Relaxed structures from a DFT study of C on Si's site near the interface of SiO2 on 4H-SiC(11-20)

They can include metastable forms and reference structures, such as a clean host or a free molecule. Learned potentials proposed many of the starting structures, and made any amorphous part.

A periodic cell (C81H4O57Si105), relaxed in HSE06:
247
Lattice="10.6618 0 0 0 10.0772 0 0.455 0.5969 26.1351" pbc="T T T"
Si 2.8 0.148 0.643
C 2.828 2.073 0.608
C 8.103 2.112 0.558
C 6.414 9.518 0.635
Si 8.116 0.207 0.743
C 4.549 7.073 0.68
Si 6.341 7.617 0.692
Si 1.025 2.632 0.79
Si 6.331 2.723 0.809
C 0.936 4.528 0.811
Si 4.574 5.185 0.76
Si 9.923 5.349 0.823
C 10.049 7.218 0.762
C 1.077 9.51 0.768
C 6.338 4.593 0.874
Si 1.174 7.667 0.912
Si 5.447 0.145 2.185
Si 0.126 0.167 2.242
Si 3.698 2.663 2.21
Si 9.02 2.725 2.163
C 7.27 7.105 2.249
C 3.673 9.613 2.214
C 5.46 2.033 2.291
C 0.12 2.051 2.28
C 3.687 4.548 2.276
C 9.029 4.616 2.303
Si 1.915 5.158 2.318
Si 3.718 7.709 2.269
Si 9.047 7.768 2.255
C 9.014 9.654 2.251
Si 7.252 5.222 2.364
C 1.984 7.028 2.393
C 8.129 2.083 3.738
C 6.353 9.615 3.747
Si 2.801 0.164 3.765
Si 8.124 0.192 3.775
C 2.795 2.057 3.76
Si 1.013 2.675 3.812
Si 6.349 2.678 3.816
C 1.025 4.557 3.847
Si 4.578 5.197 3.818
Si 9.916 5.209 3.832
C 4.612 7.096 3.793
C 9.918 7.11 3.8
Si 1.036 7.715 3.84
Si 6.378 7.729 3.787
C 1.028 9.605 3.778
C 6.348 4.569 3.881
Si 0.127 0.164 5.316
Si 5.468 0.158 5.314
C 0.12 2.053 5.334
Si 3.685 2.681 5.314
Si 9.011 2.684 5.304
C 9.017 4.57 5.342
C 7.259 7.099 5.32
Si 3.699 7.721 5.322
Si 9.023 7.732 5.325
C 3.688 9.612 5.306
C 9.01 9.62 5.309
C 5.469 2.071 5.355
C 3.705 4.57 5.361
Si 1.91 5.2 5.373
Si 7.258 5.211 5.405
C 1.923 7.096 5.363
Si 2.787 0.166 6.842
C 8.117 2.05 6.842
C 2.777 2.059 6.84
C 4.581 7.095 6.85
Si 8.118 10.232 6.848
Si 0.997 2.683 6.871
Si 6.364 2.713 6.896
C 0.981 4.571 6.895
Si 4.613 5.209 6.902
Si 9.853 5.212 6.882
C 9.911 7.1 6.853
Si 1.021 7.724 6.875
Si 6.366 7.666 6.865
C 1.009 9.615 6.856
C 6.356 9.574 6.851
C 6.454 4.641 7.048
C 5.449 2.049 8.39
C 10.746 2.077 8.404
Si 3.671 2.679 8.371
Si 8.962 2.717 8.382
C 3.675 4.567 8.388
C 8.809 4.641 8.389
Si 1.9 5.204 8.403
C 7.241 5.192 8.392
C 7.248 6.882 8.379
C 1.916 7.099 8.398
Si 3.689 7.725 8.373
Si 9.001 7.668 8.385
C 3.677 9.611 8.373
C 8.988 9.576 8.378
Si 5.457 10.229 8.373
Si 10.761 10.241 8.388
C 6.457 4.641 9.743
C 2.769 2.057 9.89
C 8.11 2.05 9.915
Si 0.993 2.688 9.939
Si 6.358 2.715 9.889
C 0.989 4.575 9.918
Si 4.618 5.208 9.874
Si 9.859 5.212 9.899
C 4.587 7.094 9.887
C 9.92 7.099 9.916
Si 1.025 7.728 9.923
Si 6.373 7.668 9.888
C 1.001 9.622 9.92
C 6.351 9.577 9.89
Si 2.779 10.242 9.905
Si 8.113 10.231 9.905
C 5.451 2.081 11.436
Si 3.668 2.68 11.406
Si 8.995 2.685 11.447
C 3.714 4.563 11.415
C 9.032 4.572 11.44
Si 1.927 5.211 11.442
Si 7.27 5.213 11.389
C 1.93 7.104 11.444
C 7.285 7.103 11.427
Si 3.704 7.713 11.411
Si 9.05 7.737 11.446
C 3.677 9.605 11.435
C 9.004 9.621 11.441
Si 5.447 10.247 11.418
C 10.764 2.078 11.501
Si 10.776 10.258 11.462
C 2.734 2.036 12.886
C 6.377 4.573 12.946
Si 9.955 5.231 12.942
C 4.65 7.037 12.878
Si 6.382 7.742 12.928
C 8.079 2.046 12.977
Si 1.016 2.724 13.042
Si 6.328 2.689 13.001
C 1.089 4.622 13.02
Si 4.598 5.16 12.968
C 9.957 7.113 12.982
Si 1.075 7.745 12.994
C 0.999 9.621 12.991
C 6.301 9.634 12.959
Si 2.765 10.234 12.968
Si 8.08 10.228 12.968
Si 3.568 2.597 14.405
Si 8.975 2.734 14.42
C 9.036 4.613 14.445
Si 7.286 5.306 14.438
Si 3.861 7.686 14.375
C 8.987 9.56 14.446
C 5.355 2.046 14.532
C 2.079 7.21 14.514
C 7.261 7.166 14.473
Si 9.021 7.704 14.501
C 3.713 9.528 14.464
Si 5.443 10.226 14.547
Si 10.696 10.22 14.489
C 10.722 2.042 14.573
C 3.727 4.5 14.556
Si 1.995 5.33 14.568
H 8.495 9.934 15.351
H 2.875 2.088 15.604
O 4.761 7.273 15.71
O 5.468 2.688 15.833
O 6.43 5 15.793
O 0.958 5.062 15.789
O 9.698 6.926 15.823
O 0.561 9.467 15.838
O 3.058 9.484 15.771
O 6.202 9.472 15.798
O 8.458 2.348 15.944
Si 10.014 5.32 15.879
Si 6.296 7.829 15.947
Si 1.786 8.415 15.941
O 0.335 2.439 15.96
Si 4.991 4.277 15.954
Si 9.69 2.82 16.916
O 9.605 4.438 17.185
O 1.667 7.634 17.338
O 4.382 4.596 17.402
O 6.932 7.507 17.409
O 9.694 2.099 18.325
Si 1.71 7.812 18.94
Si 7.149 8.123 18.906
Si 4.545 4.29 18.971
O 8.586 8.878 18.981
O 5.837 9.044 19.146
O 3.277 8.072 19.237
O 3.981 2.836 19.293
O 0.599 8.922 19.337
O 6.101 4.335 19.373
O 3.735 10.461 19.633
O 3.726 5.349 19.846
O 1.383 6.489 19.822
Si 9.322 2.141 19.892
Si 4.396 9.038 19.867
Si 9.815 9.226 19.999
O 7.775 2.489 20.126
O 7.186 7.076 20.128
Si 3.308 1.764 20.263
O 1.717 1.994 20.278
O 9.674 0.684 20.436
Si 6.875 3.712 20.65
O 10.178 3.22 20.728
Si 2.46 5.723 20.769
Si 0.996 2.999 21.315
O 7.732 4.883 21.335
O 1.755 4.418 21.385
O 9.724 8.45 21.404
O 4.585 8.666 21.427
Si 7.17 6.369 21.581
O 3.735 1.807 21.816
O 5.834 3.238 21.765
O 3.02 6.622 21.999
O 5.655 6.383 22.161
Si 4.401 7.38 22.388
Si 5.013 2.223 22.69
O 8.106 7.03 22.718
O 1.013 2.341 22.802
Si 8.986 8.374 22.831
O 5.903 0.94 23.031
O 7.99 9.593 23.165
O 4.384 7.883 23.921
Si 7.194 0.671 23.963
O 8.082 2.029 23.98
O 10.124 8.285 23.986
O 4.54 2.926 24.053
O 10.039 3.775 24.093
Si 0.861 3.148 24.191
O 2.227 4.031 24.38
O 7.59 4.557 24.494
Si 8.648 3.304 24.796
Si 3.644 3.669 25.152
Si 3.957 8.34 25.398
Si 10.299 8.973 25.43
O 6.482 10.471 25.42
O 7.448 7.4 25.505
O 3.87 9.976 25.508
O 4.325 5.089 25.576
Si 7.77 5.783 25.565
O 0.963 9.947 25.562
O 9.147 10.106 25.559
O 0.771 2.452 25.655
O 9.378 5.636 25.728
O 2.47 7.737 25.73
H 6.012 2.89 25.777
H 1.914 5.527 26.077

A periodic cell (C81H4O57Si105, charge -1, net moment 1 μB), relaxed in HSE06:
247
Lattice="10.6618 0 0 0 10.0772 0 0.455 0.5969 26.1351" pbc="T T T"
Si 2.799 0.149 0.647
C 2.826 2.075 0.608
C 8.102 2.114 0.558
C 6.413 9.519 0.636
Si 8.115 0.207 0.747
C 4.548 7.074 0.681
Si 6.342 7.618 0.7
Si 1.023 2.635 0.798
Si 6.33 2.726 0.811
C 0.936 4.53 0.816
Si 4.573 5.187 0.769
Si 9.921 5.35 0.833
C 10.047 7.219 0.764
C 1.076 9.512 0.769
C 6.338 4.595 0.881
Si 1.173 7.667 0.917
Si 5.447 0.146 2.188
Si 0.125 0.167 2.247
Si 3.696 2.665 2.216
Si 9.018 2.726 2.172
C 3.671 9.614 2.212
C 9.013 9.655 2.25
C 5.459 2.035 2.286
C 0.117 2.052 2.282
C 3.686 4.549 2.279
C 9.028 4.617 2.308
Si 1.914 5.159 2.328
C 7.27 7.105 2.251
Si 3.719 7.71 2.277
Si 9.046 7.768 2.264
Si 7.251 5.224 2.379
C 1.984 7.029 2.394
C 8.127 2.084 3.737
C 6.353 9.613 3.738
Si 2.798 0.164 3.769
Si 8.122 0.19 3.781
C 2.79 2.058 3.758
Si 1.011 2.677 3.819
Si 6.346 2.683 3.818
Si 4.58 5.198 3.829
Si 9.914 5.211 3.845
C 4.612 7.096 3.793
C 9.917 7.11 3.801
Si 1.035 7.715 3.848
Si 6.38 7.727 3.801
C 1.026 9.605 3.777
C 1.024 4.558 3.851
C 6.348 4.573 3.891
Si 0.126 0.163 5.323
Si 5.458 0.173 5.298
C 0.12 2.053 5.335
C 5.455 2.062 5.329
Si 3.685 2.685 5.315
Si 9.009 2.686 5.311
C 9.014 4.572 5.348
C 7.254 7.102 5.33
Si 3.704 7.717 5.333
Si 9.018 7.728 5.338
C 3.685 9.609 5.3
C 9.011 9.617 5.306
C 3.707 4.573 5.367
Si 1.91 5.202 5.384
Si 7.252 5.211 5.438
C 1.923 7.095 5.363
Si 2.791 0.163 6.842
Si 8.119 0.158 6.848
C 8.121 2.041 6.833
C 2.781 2.06 6.837
C 6.338 9.629 6.817
Si 1.003 2.687 6.875
Si 6.356 2.668 6.883
C 0.975 4.574 6.899
Si 4.637 5.208 6.913
Si 9.833 5.211 6.902
C 4.595 7.098 6.85
C 9.906 7.103 6.861
Si 1.015 7.72 6.88
Si 6.381 7.73 6.889
C 1.016 9.611 6.853
C 6.453 4.556 7.05
C 5.441 2.039 8.391
C 10.777 2.068 8.404
Si 3.676 2.679 8.372
Si 8.98 2.671 8.383
C 3.677 4.567 8.387
C 8.807 4.555 8.39
C 7.24 4.699 8.396
Si 1.902 5.206 8.403
C 1.919 7.098 8.397
C 7.253 7.229 8.372
Si 3.698 7.718 8.372
Si 8.975 7.731 8.383
C 3.678 9.606 8.373
C 9.029 9.632 8.376
Si 5.457 10.232 8.373
Si 10.783 10.255 8.388
C 6.457 4.552 9.744
C 8.115 2.038 9.923
C 2.774 2.056 9.893
Si 0.999 2.691 9.936
Si 6.35 2.667 9.906
C 0.984 4.576 9.914
Si 4.642 5.204 9.862
Si 9.841 5.21 9.879
C 4.601 7.094 9.883
C 9.914 7.102 9.903
Si 1.019 7.723 9.917
Si 6.388 7.727 9.859
C 1.009 9.618 9.922
C 6.333 9.629 9.923
Si 2.784 10.239 9.906
Si 8.115 10.232 9.903
Si 3.669 2.682 11.408
Si 8.995 2.684 11.441
C 3.717 4.563 11.408
C 9.031 4.572 11.434
Si 1.929 5.21 11.431
Si 7.267 5.21 11.357
C 1.932 7.102 11.44
C 7.282 7.103 11.413
Si 3.71 7.707 11.398
Si 9.045 7.73 11.43
C 3.675 9.599 11.44
C 9.005 9.615 11.441
Si 5.438 10.257 11.435
C 5.437 2.07 11.466
C 10.765 2.077 11.499
Si 10.776 10.254 11.455
C 2.731 2.034 12.888
C 6.379 4.573 12.935
Si 9.954 5.23 12.928
C 4.651 7.035 12.875
Si 6.386 7.737 12.912
C 8.078 2.044 12.976
Si 1.015 2.722 13.037
Si 6.326 2.691 13.002
C 1.09 4.62 13.015
Si 4.601 5.16 12.955
C 9.958 7.11 12.977
Si 1.075 7.742 12.984
C 0.999 9.618 12.991
C 6.302 9.628 12.966
Si 2.765 10.23 12.965
Si 8.08 10.223 12.961
Si 3.568 2.595 14.402
Si 8.974 2.732 14.412
C 9.037 4.611 14.438
Si 7.287 5.304 14.422
Si 3.863 7.683 14.367
C 8.987 9.557 14.444
C 5.356 2.045 14.539
C 2.08 7.209 14.51
C 7.262 7.163 14.468
Si 9.022 7.701 14.489
C 3.716 9.526 14.465
Si 5.447 10.223 14.546
Si 10.695 10.217 14.484
C 10.719 2.04 14.57
C 3.727 4.498 14.551
Si 1.995 5.328 14.557
H 8.494 9.93 15.348
H 2.877 2.091 15.605
O 4.762 7.269 15.709
O 5.461 2.686 15.845
O 6.432 4.994 15.782
O 0.959 5.062 15.784
O 9.697 6.926 15.82
O 0.561 9.467 15.838
O 3.058 9.482 15.774
O 6.2 9.469 15.806
O 8.456 2.352 15.943
Si 4.991 4.278 15.943
Si 10.014 5.32 15.866
Si 6.297 7.824 15.935
Si 1.786 8.413 15.929
O 0.334 2.436 15.961
Si 9.689 2.825 16.908
O 9.608 4.442 17.181
O 1.667 7.637 17.335
O 4.39 4.607 17.398
O 6.93 7.502 17.406
O 9.691 2.108 18.322
Si 1.709 7.82 18.931
Si 7.149 8.119 18.897
Si 4.548 4.303 18.963
O 8.584 8.879 18.981
O 5.841 9.042 19.148
O 3.271 8.093 19.239
O 3.962 2.86 19.299
O 0.596 8.927 19.336
O 6.103 4.332 19.374
O 3.763 10.48 19.632
O 3.74 5.373 19.84
O 1.388 6.496 19.818
Si 9.324 2.147 19.887
Si 4.4 9.046 19.867
Si 9.812 9.23 19.997
O 7.778 2.494 20.134
O 7.188 7.075 20.123
Si 3.312 1.773 20.265
O 1.717 1.981 20.285
O 9.672 0.689 20.432
O 10.184 3.224 20.724
Si 6.875 3.715 20.653
Si 2.468 5.731 20.761
Si 1 3 21.314
O 7.732 4.889 21.336
O 1.769 4.416 21.366
O 9.726 8.457 21.404
O 4.581 8.673 21.427
Si 7.17 6.376 21.579
O 3.737 1.815 21.819
O 5.833 3.245 21.767
O 3.02 6.625 21.997
O 5.654 6.392 22.157
Si 4.399 7.387 22.391
Si 5.014 2.23 22.696
O 8.106 7.039 22.712
O 1.016 2.352 22.803
Si 8.987 8.383 22.832
O 5.908 0.948 23.03
O 7.991 9.603 23.157
O 4.381 7.888 23.921
Si 7.199 0.678 23.967
O 8.083 2.038 23.977
O 10.123 8.292 23.986
O 4.538 2.933 24.054
O 10.039 3.779 24.09
Si 0.862 3.157 24.196
O 2.23 4.037 24.377
O 7.593 4.564 24.495
Si 8.649 3.31 24.805
Si 3.643 3.673 25.161
Si 3.956 8.342 25.406
Si 10.296 8.976 25.437
O 6.484 10.471 25.417
O 7.448 7.402 25.506
O 3.868 9.979 25.507
O 4.327 5.092 25.578
Si 7.77 5.785 25.576
O 0.958 9.952 25.562
O 9.141 10.108 25.555
O 0.772 2.459 25.655
O 9.379 5.636 25.733
O 2.467 7.741 25.729
H 6.017 2.901 25.772
H 1.914 5.53 26.082

A periodic cell (C161H8O114Si211), relaxed in HSE06:
494
Lattice="10.6618 10.0772 0 -10.6618 10.0772 0 0.455 0.5969 26.1351" pbc="T T T"
C 8.105 12.19 0.55
C -4.247 9.52 0.629
C 6.416 9.517 0.628
Si -7.861 10.228 0.639
Si 2.8 10.225 0.637
C 2.825 12.15 0.6
C -7.832 12.152 0.606
C -2.559 12.19 0.552
C -6.112 7.074 0.673
C 4.55 7.073 0.676
Si -4.32 7.619 0.683
Si 6.343 7.617 0.686
Si -2.545 10.285 0.738
Si 8.117 10.285 0.736
Si 4.571 15.263 0.744
Si 1.027 2.634 0.787
C 0.938 4.53 0.805
C -4.326 4.593 0.846
Si 4.575 5.186 0.754
Si -0.738 5.35 0.814
C -0.612 7.219 0.759
C -9.584 9.512 0.764
C 1.078 9.51 0.764
Si 1.023 12.709 0.783
Si -4.331 12.802 0.802
Si 6.331 12.801 0.791
C 0.933 14.605 0.8
Si -0.74 15.427 0.814
C -0.612 17.296 0.757
Si 1.175 7.667 0.909
C -4.323 14.671 0.867
Si 1.174 17.745 0.907
Si 0.127 0.169 2.238
Si -1.641 2.726 2.156
C -3.392 7.106 2.24
C 7.273 7.105 2.242
C -6.988 9.615 2.21
C 3.673 9.612 2.208
C -1.648 9.655 2.247
C 9.015 9.656 2.246
Si -5.214 10.225 2.179
Si 0.126 10.244 2.237
Si 5.448 10.22 2.176
Si -6.962 12.743 2.206
Si 3.696 12.74 2.199
Si -1.641 12.803 2.157
Si -1.614 17.847 2.25
C 0.122 2.053 2.277
C 3.689 4.55 2.271
C -1.633 4.617 2.293
Si -3.413 5.221 2.333
Si 1.917 5.159 2.312
Si -6.943 7.711 2.262
Si 3.72 7.709 2.265
Si -1.615 7.768 2.251
C -5.199 12.114 2.287
C 0.118 12.128 2.274
C 5.459 12.108 2.274
C 3.683 14.624 2.259
C -1.634 14.694 2.293
Si 1.911 15.236 2.307
C 1.986 7.029 2.39
Si -3.408 15.301 2.355
C 1.984 17.106 2.387
C -4.307 9.619 3.741
C 6.356 9.611 3.737
C 2.791 12.132 3.75
C -2.529 12.163 3.734
C 8.131 12.161 3.732
Si 1.016 2.677 3.809
C -4.319 4.565 3.832
C 1.028 4.559 3.842
Si -0.745 5.209 3.826
Si 4.586 5.199 3.81
C -6.05 7.096 3.786
C -0.744 7.11 3.796
C 4.615 7.097 3.788
Si -4.284 7.732 3.78
Si 1.037 7.716 3.837
Si 6.382 7.728 3.78
C -9.633 9.607 3.774
C 1.027 9.605 3.775
Si -7.86 10.244 3.761
Si 2.8 10.24 3.759
Si -2.536 10.271 3.772
Si 8.125 10.269 3.771
C -7.864 12.137 3.758
Si -4.308 12.762 3.809
Si 1.01 12.753 3.804
Si 6.347 12.751 3.798
C 1.014 14.635 3.832
Si -0.75 15.289 3.822
Si 4.571 15.273 3.798
C -0.744 17.19 3.794
Si 1.037 17.795 3.835
C -4.307 14.651 3.872
Si 0.131 0.165 5.314
C 0.125 2.054 5.333
Si -1.648 2.686 5.301
C -1.645 4.574 5.342
Si -3.421 5.203 5.347
C -3.407 7.1 5.318
C 7.261 7.102 5.317
Si -6.961 7.723 5.315
Si -1.638 7.731 5.324
Si 3.701 7.72 5.318
C -6.97 9.616 5.3
C -1.65 9.622 5.307
C 3.686 9.608 5.301
C 9.013 9.622 5.305
Si 0.13 10.244 5.314
Si 5.465 10.224 5.3
Si -5.195 10.255 5.302
C 0.123 12.133 5.331
C 5.459 12.122 5.328
C -5.188 12.161 5.347
Si -6.971 12.764 5.309
Si -1.647 12.768 5.3
Si 3.679 12.753 5.301
C 3.675 14.645 5.331
C -1.642 14.652 5.337
Si -1.636 17.812 5.322
C 3.719 4.574 5.353
Si 1.93 5.201 5.362
C 1.925 7.097 5.359
Si -3.401 15.292 5.401
Si 1.896 15.278 5.356
C 1.923 17.174 5.356
C -6.076 7.096 6.845
C 4.584 7.098 6.848
Si -4.303 7.724 6.847
C -4.31 9.613 6.836
C 6.358 9.576 6.848
Si -7.867 10.242 6.84
Si -2.538 10.249 6.844
Si 2.791 10.245 6.839
Si 8.122 10.232 6.846
C -7.87 12.135 6.837
C -2.539 12.14 6.839
C 2.781 12.139 6.837
C 8.12 12.13 6.841
Si 1.014 2.679 6.868
C -4.313 4.568 6.872
C 1.023 4.568 6.879
Si -0.75 5.205 6.867
Si 4.621 5.213 6.899
C -0.746 7.102 6.857
Si 1.027 7.729 6.875
Si 6.37 7.669 6.863
C -9.645 9.61 6.852
C 1.014 9.62 6.855
Si -4.293 12.798 6.893
Si 1.002 12.767 6.868
Si 6.345 12.755 6.86
C 0.983 14.653 6.891
Si -0.808 15.293 6.879
Si 4.574 15.279 6.859
C -0.748 17.18 6.851
Si 1.026 17.799 6.872
C -4.202 14.724 7.046
C 0.116 2.049 8.404
Si -1.654 2.681 8.383
C -1.643 4.571 8.392
C 3.688 4.569 8.388
Si -3.417 5.203 8.396
Si 1.918 5.205 8.403
C -3.41 7.099 8.379
C 1.921 7.102 8.399
Si -6.968 7.722 8.374
Si -1.638 7.727 8.386
Si 3.693 7.727 8.374
C -6.978 9.611 8.374
C -1.653 9.616 8.378
C 3.68 9.613 8.374
C 8.995 9.578 8.378
Si -5.202 10.245 8.374
Si 5.459 10.229 8.374
Si 0.113 10.262 8.388
C -5.205 12.138 8.39
C 5.452 12.128 8.392
C 0.095 12.17 8.404
Si -6.982 12.76 8.372
Si -1.693 12.803 8.383
Si 3.674 12.758 8.373
C 3.679 14.648 8.39
C -1.849 14.725 8.39
C -3.416 15.275 8.392
Si 1.9 15.283 8.404
C -3.41 16.963 8.38
C 1.919 17.178 8.399
Si -1.657 17.747 8.386
Si 0.115 20.305 8.389
C -4.199 14.724 9.746
Si 1.009 2.683 9.943
C -4.307 4.57 9.929
C 1.03 4.572 9.935
Si -0.745 5.206 9.916
Si 4.626 5.212 9.877
C -6.07 7.095 9.894
C -0.738 7.101 9.914
C 4.59 7.097 9.889
Si -4.296 7.726 9.908
Si 1.03 7.732 9.925
Si 6.376 7.67 9.891
C -9.652 9.617 9.926
C -4.316 9.615 9.908
C 1.006 9.627 9.922
C 6.352 9.579 9.896
Si -7.875 10.241 9.909
Si -2.543 10.248 9.91
Si 2.784 10.244 9.909
Si 8.118 10.231 9.909
C -7.878 12.133 9.893
C -2.545 12.14 9.918
C 2.773 12.136 9.896
C 8.113 12.13 9.917
Si -4.298 12.801 9.894
Si 0.998 12.772 9.944
Si 6.34 12.757 9.93
C 0.99 14.657 9.924
Si -0.801 15.294 9.902
Si 4.579 15.278 9.92
C -0.739 17.18 9.919
Si 1.03 17.803 9.928
C -1.63 4.575 11.444
C 3.729 4.566 11.424
C -3.381 7.103 11.433
C 1.932 7.105 11.448
C 7.288 7.105 11.431
Si -6.956 7.715 11.419
Si -1.611 7.735 11.448
Si 3.706 7.711 11.415
C -6.98 9.609 11.442
C -1.657 9.622 11.442
C 3.676 9.601 11.441
C 9.007 9.622 11.445
Si 5.444 10.234 11.434
Si -5.216 10.266 11.432
C -5.206 12.171 11.445
Si -6.987 12.763 11.412
Si 3.662 12.753 11.423
C 3.684 14.636 11.448
C -1.627 14.654 11.447
Si -3.387 15.294 11.394
C 0.108 2.079 11.503
Si -1.663 2.686 11.452
Si -3.407 5.205 11.455
Si 1.947 5.211 11.454
Si 0.117 10.26 11.465
C 5.44 12.132 11.465
C 0.106 12.158 11.505
Si -1.662 12.769 11.453
Si 1.913 15.288 11.461
C 1.931 17.182 11.452
Si -1.609 17.816 11.45
Si 0.119 20.335 11.465
C -6.011 7.037 12.887
C 4.654 7.038 12.882
Si -4.279 7.744 12.938
Si 6.387 7.74 12.935
C -7.923 12.116 12.889
C 2.73 12.11 12.902
Si 1.02 2.725 13.046
C -4.289 4.568 13.004
C 1.093 4.623 13.026
Si -0.706 5.231 12.95
Si 4.607 5.162 12.975
C -0.704 7.113 12.987
Si 1.076 7.744 12.998
C -4.36 9.638 12.967
C 0.999 9.62 12.995
C 6.305 9.628 12.97
Si -7.895 10.237 12.973
Si -2.579 10.229 12.972
Si 2.765 10.231 12.976
Si 8.083 10.228 12.973
C -2.579 12.126 12.98
C 8.081 12.124 12.983
Si -4.329 12.773 13.009
Si 6.326 12.76 13.021
C -4.277 14.654 12.955
C 1.079 14.7 13.037
Si 4.591 15.236 12.991
Si -0.711 15.31 12.953
C -0.704 17.193 12.989
Si 1.076 17.824 13.001
C 1.001 19.7 12.996
Si 1.013 12.801 13.052
Si -1.683 2.734 14.426
Si -6.801 7.689 14.383
Si 3.863 7.684 14.38
C -1.675 9.559 14.45
Si -7.09 12.677 14.41
Si 3.567 12.673 14.421
Si -1.687 12.811 14.426
Si -3.373 15.384 14.447
C -1.624 4.614 14.457
Si -3.378 5.304 14.478
C -3.401 7.166 14.485
C 2.08 7.21 14.517
C 7.264 7.165 14.481
Si -1.64 7.703 14.507
C -6.947 9.531 14.47
C 3.715 9.525 14.47
C 8.988 9.561 14.452
Si 0.034 10.219 14.494
Si 10.698 10.222 14.495
C -5.303 12.127 14.539
C 5.354 12.119 14.548
C -1.627 14.691 14.455
C 2.079 17.289 14.521
Si -1.639 17.783 14.508
C 0.063 2.044 14.577
C 3.731 4.501 14.561
Si 1.999 5.33 14.573
Si -5.217 10.23 14.555
Si 5.444 10.222 14.558
C 0.057 12.118 14.58
C 3.722 14.576 14.575
Si 1.991 15.408 14.582
H -2.167 9.933 15.354
H 8.496 9.937 15.356
H -7.784 12.167 15.607
H 2.876 12.162 15.621
O -5.901 7.277 15.718
O 4.763 7.269 15.714
O -4.231 5.013 15.839
O 0.965 5.062 15.797
O -0.959 6.926 15.829
O -7.605 9.487 15.776
O -4.46 9.477 15.807
O 0.562 9.465 15.842
O 3.059 9.483 15.777
O 6.202 9.469 15.809
O -5.194 12.767 15.841
O 5.479 12.771 15.841
O -4.231 15.078 15.8
O 0.956 15.142 15.805
O -0.964 17.004 15.831
O 0.561 19.547 15.844
Si -0.641 5.319 15.888
Si 1.787 8.413 15.944
O -2.208 12.424 15.948
Si -0.65 15.397 15.89
Si 1.786 18.494 15.946
O 0.339 2.44 15.964
Si -4.367 7.833 15.956
Si 6.296 7.825 15.953
O 8.462 12.425 15.95
O 0.331 12.517 15.967
Si -5.671 14.356 15.96
Si 4.991 14.357 15.972
Si -0.968 2.819 16.922
Si -0.978 12.895 16.922
O -1.05 4.437 17.193
O -1.063 14.513 17.193
O 1.667 7.63 17.34
O 1.667 17.71 17.342
O 4.38 4.601 17.406
O -3.728 7.512 17.416
O 6.932 7.501 17.415
O 4.367 14.67 17.413
O -0.964 2.095 18.329
O -0.975 12.169 18.328
Si 1.716 7.807 18.942
Si -3.51 8.128 18.912
Si 7.152 8.123 18.909
Si 1.715 17.886 18.943
O -2.071 8.88 18.984
O 8.591 8.875 18.98
Si -6.114 14.363 18.974
Si 4.544 14.362 18.98
O 5.842 9.046 19.147
O -7.378 8.064 19.235
O 3.285 8.062 19.233
O -4.82 9.05 19.152
O 0.606 8.92 19.342
O -6.676 12.905 19.287
O 3.989 12.903 19.298
O 0.605 18.999 19.341
O -4.557 14.407 19.372
O 6.102 14.411 19.373
O -6.935 10.454 19.632
O 3.726 10.451 19.632
O 1.388 6.484 19.823
O 1.386 16.564 19.825
Si -1.339 2.136 19.896
O 3.729 5.338 19.856
Si -6.265 9.036 19.867
Si 4.398 9.033 19.866
Si -1.341 12.212 19.896
O 3.727 15.416 19.861
Si -0.841 9.223 20.002
Si -0.844 19.299 19.999
O -3.473 7.079 20.133
O 7.188 7.078 20.133
O -2.889 12.558 20.136
O 7.775 12.563 20.128
O 1.718 1.996 20.273
Si -7.353 11.838 20.259
Si 3.308 11.834 20.263
O 1.717 12.073 20.275
O -0.981 10.758 20.443
O 9.674 10.756 20.44
Si 6.876 13.787 20.649
O -0.484 3.214 20.733
O -0.485 13.296 20.726
Si -3.785 13.786 20.651
Si 2.462 5.719 20.774
Si 2.458 15.798 20.777
Si 0.997 2.995 21.317
O -2.93 4.882 21.334
Si 0.993 13.074 21.314
O -2.926 14.959 21.332
O 1.753 4.416 21.39
O -0.935 8.442 21.404
O -6.077 8.664 21.426
O 4.588 8.661 21.425
O 1.749 14.494 21.392
O -0.936 18.517 21.401
Si -3.491 6.367 21.583
Si -3.489 16.444 21.584
O -6.926 11.883 21.812
O 3.734 11.874 21.816
O -4.83 13.32 21.766
O 5.83 13.314 21.762
O 3.021 6.619 22.002
O 3.018 16.698 22.005
O -5.007 6.381 22.162
O 5.657 6.379 22.162
Si -6.261 7.379 22.389
Si 4.404 7.377 22.388
O -2.556 7.026 22.721
Si -5.648 12.299 22.687
Si 5.013 12.296 22.686
O -2.553 17.101 22.721
O 1.02 2.333 22.802
Si -1.674 8.371 22.829
O 1.009 12.41 22.799
Si -1.673 18.447 22.828
O -4.755 11.016 23.022
O 5.908 11.015 23.025
O -2.669 9.592 23.16
O 7.993 9.589 23.159
O -6.273 7.886 23.919
O 4.389 7.883 23.919
O -0.536 8.284 23.984
Si -3.465 10.748 23.956
Si 7.199 10.746 23.957
O -2.578 12.106 23.973
O 8.087 12.103 23.972
O 4.539 12.998 24.048
O -0.534 18.362 23.982
O -0.616 3.773 24.086
O -6.12 12.997 24.052
O -0.623 13.853 24.087
Si 0.866 3.144 24.188
Si 0.858 13.221 24.186
O 2.231 4.028 24.377
O 2.225 14.103 24.372
O -3.062 4.557 24.474
O -3.072 14.633 24.487
Si -2.009 3.303 24.785
Si -2.014 13.382 24.79
Si 3.647 3.667 25.149
Si 3.641 13.744 25.144
Si -6.705 8.343 25.395
Si 3.958 8.34 25.396
Si -0.361 8.974 25.427
O -4.178 10.472 25.413
O 6.485 10.469 25.413
Si -0.361 19.052 25.425
Si -2.89 5.786 25.543
O -3.211 7.405 25.495
O 7.447 7.401 25.498
O -6.792 9.979 25.504
O 3.871 9.976 25.504
O 4.327 5.088 25.571
O 0.965 9.947 25.558
O -1.513 10.107 25.555
O 9.148 10.106 25.553
O 4.32 15.166 25.562
Si -2.892 15.861 25.556
O 0.965 20.026 25.559
O 0.773 2.452 25.653
O -1.282 5.639 25.718
O 2.472 7.737 25.728
O 0.767 12.527 25.65
O -1.285 15.716 25.718
O 2.471 17.817 25.726
H -4.651 12.967 25.773
H 6.015 12.964 25.759
H 1.917 5.528 26.071
H 1.912 15.603 26.065
